formula & symmetry & system & functional & remark & result \\
\hline
Ge(110), with one H on each top Ge atom & - & etch step (*Ge)(*GeH)Ge(OH)2 + H2O(g) + H2O(g) → (*GeH)Ge(OH)3 + *GeH + H2O(g) (H2O breaking the Ge-Ge back bond, with a second H2O as the proton's relay; once the site has reacted with 1 H2O), 1.36 nm² cell & RPBE//r²SCAN+rVV10 & not checked against measurements & co-adsorption energy of both molecules before reaction (negative if bound) -0.42 eV; reaction energy (from the separated reactants to the separated products) -0.44 eV; reaction energy (from the separated reactants to the adsorbed products, before desorption) -0.28 eV; desorption energy of the gaseous product -0.16 eV \\
(100) HfF$_{4}$ surface & - & ligand transfer F* + Zn(CH3)2 → CH3* + ZnF(CH3), which hands CH3 to a top Hf atom (originally bonded to 6 F), 1.52 nm² cell & r²SCAN+rVV10 & - & zero-point correction to the adsorption energy before reaction 0.07 eV; zero-point correction to the reaction energy (from the separated reactants to the separated products) -0.02 eV \\
C-type yttrium oxide & - & Fe interstitial ($\mathrm{Fe_{i}}$), in the lowest form on its migration path & r2SCAN & not checked against measurements & relaxation volume (charge +3, Fermi level at the valence band top) 15.8 Å³; relaxation volume (charge +3, Fermi level at the conduction band bottom) 28.8 Å³ \\
gaseous B(vinyl)Cl2 & - & name: dichloro(vinyl)borane & binary-encounter-Bethe (BEB) theory on G0W0 levels//ωB97X-D3(BJ) & not checked against measurements & total electron-impact ionization cross section at 100 eV 13.0 Å²; total electron-impact ionization cross section at 200 eV 10.1 Å²; total electron-impact ionization cross section at 500 eV 5.79 Å²; total electron-impact ionization cross section at 1000 eV 3.48 Å² \\
Ce-doped Zn$_{2}$SnO$_{4}$ (P$_{4122}$), 25% Ce_Sn, 3.1×10²¹ cm⁻³ & - & periodic array of neutral dopants, at the undoped r2SCAN lattice, no spin-orbit coupling & TASK on r²SCAN geometries & not checked against measurements & computed mean energy of the third-lowest impurity band in the gap (above the valence band edge) 3.10 eV; computed bottom of the third-lowest impurity band in the gap (above the valence band edge) 3.06 eV; computed top of the third-lowest impurity band in the gap (above the valence band edge) 3.12 eV; filling of the third-lowest impurity band in the gap 0.0 %; share on Ce of the third-lowest impurity band in the gap 93 %; share on Ce's neighbors of the third-lowest impurity band in the gap 5 % \\
bare Ru(10-10) substrate & - & ordered monolayer of the amine C6H7N (R-NH2 → RNH2*, R = phenyl) & optB88-vdW on rev-vdW-DF2 geometries & not checked against measurements; a small difference, which magnifies errors; at one density or more, a ring has leant over, and binds through its carbons & reaction energy per added molecule (on going from 3.49 to 4.36 per nm², negative if favourable) -0.7 eV \\
α-alumina & - & Rh interstitial ($\mathrm{Rh_{i}}$), charge +2, spin 1/2, about Ci symmetry, nucleus: Al with 6 O at 1.80 to 2.10 Å, 2.86 Å from the atom with the most spin, mean of 2 alike & r²SCAN on HSE06 geometries & - & quadrupole coupling eQVzz/h of ²⁷Al 2.62 MHz; net spin on the atom (in its Voronoi cell) -0.001 electrons \\
hafnium oxide (HfO$_{2}$) & P2$_{1}$/c, #14 & (101) slab, baddeleyite structure, axes a < b < c, β = 100°, 16.8 Å slab, relaxed in the 1×1 cell, cut between atomic planes 1.10 Å apart, with O outermost on both sides & r2SCAN & may be a surface state & depth of the highest filled level below the vacuum level 6.23 eV \\
amorphous form of In$_{2}$O$_{3}$ & - & O atom (bonded to 4 In; 2.60 Å from the defect) at an O vacancy holding two H (charge +2; as one H on metal and a hydroxyl; the missing O was bonded to 4 In; nearest metals In at 2.1 Å, In at 2.1 Å, In at 2.4 Å, In at 2.6 Å and In at 3.5 Å) & r2SCAN & such values missed their lab check; a learned potential made the glass & quadrupole coupling C_Q of ¹⁷O 2.23 MHz; field-gradient asymmetry η 0.44 \\
amorphous In-Ga-Zn oxide (In:Ga:Zn = 1:3:2) & - & Ga atom (bonded to 4 O; 3.58 Å from the defect) at an O vacancy (charge +2; the missing O was bonded to 2 Ga; nearest metals Ga at 1.6 Å, Ga at 2.7 Å, Zn at 2.8 Å, Ga at 3.1 Å and In at 3.5 Å) & HSE06 on r²SCAN geometries & such values missed their lab check; a learned potential made the glass; includes a lasting rearrangement of the glass & quadrupole coupling C_Q of ⁷¹Ga 25.1 MHz \\
cubic boron nitride & - & substitutional Bi on the B site (BiB) & r²SCAN with HSE06 band edges & not converged with the cell's size; an unsure finite-size correction & zero phonon line (electron capture at charge +2) 3.14 eV; relaxation energy (electron capture at charge +2) 0.59 eV; mean phonon energy (electron capture at charge +2) 134 meV; lower bound on the Huang Rhys factor (electron capture at charge +2) 4.4; classical barrier to nonradiative capture (electron capture at charge +2) 2.75 eV; emission width at 300 K (electron capture at charge +2) 0.67 eV \\
SiHCl$_{3}$ adsorption complex on clean Al(111) & - & coverage 0.91 per nm², reacted: split into SiHCl2 (on Al) and Cl (on Al), 1 Si-Cl bond opened & r²SCAN+rVV10 & this method missed its lab check; other products may be lower & reactive adsorption energy from the gas (negative if exothermic) -0.88 eV \\
amorphous InGaZnO_x (In/Ga/Zn molar ratio 1/3/6) & - & O atom (bonded to 1 Ga and 3 Zn; 3.66 Å from the defect) at interstitial H (charge -1; as a hydroxyl; nearest metals Zn at 2.3 Å, Zn at 2.4 Å, Ga at 2.6 Å, Zn at 2.6 Å and In at 3.0 Å) & LAK on r²SCAN geometries & such values missed their lab check; a learned potential made the glass; metals trap two of the electrons, and in HSE06 such forms are almost never as stable as charge +1; includes a lasting rearrangement of the glass & quadrupole coupling C_Q of ¹⁷O -2.92 MHz \\
the second transition state in the aqueous cleavage of the Sc-O bond of Sc(OH)F(H2O)-OSc(OH)2(H2O) (a cluster model of Sc2O3) by H3PO4 & - & 3 further explicit waters, etchant at 1 mol/L, a path on which the metal first binds the new group; at this point: Sc-O forms & B3LYP-D4/C-PCM & - & Sc-O distance (bond to the leaving group) 2.107 Å; magnitude of the imaginary frequency 61 cm-1; Sc-O distance (forming bond) 3.023 Å; angle between the forming bond and the bond to the leaving group 84 degrees \\
Si(100)-(2×1) with H-saturated dimers (1 H on each dimer Si) & - & one impact of a neutral 50 eV Ar atom, incident along the normal, on a line that passes 0.35 Å from H 1.4 Å above the top and 0.28 Å from Si at the top, slab at 0 K, depths below the host's highest atom, negative above it & r²SCAN molecular dynamics & one trajectory, not a mean & gain in potential energy (at 23.9 fs) 18.34 eV; gain in potential energy (at 34.4 fs) 9.16 eV; gain in potential energy (at 97.6 fs) 29.12 eV; gain in potential energy (at 192.2 fs) 23.98 eV; gain in potential energy (at 242.8 fs) 21.36 eV; gain in potential energy (at 311 fs) 21.04 eV \\
fcc Cu Σ5(210)[001] symmetric tilt grain boundary with substitutional S & - & one S atom per 0.14 nm² of boundary, pulled along its normal at 0 K with the lateral lattice held, 30-site bicrystal 3.6 Å across at its narrowest with boundaries 12 Å apart, strain counted from the clean bicrystal's length, tension positive & PBEsol & not fully relaxed; a rearranged structure's, as it has already given way in part & normal stress (at 9% strain) 4.7 GPa; normal stress (at 18.75% strain) 8.5 GPa; normal stress (at 19.5% strain) 7.7 GPa; normal stress (at 21% strain) 7.3 GPa \\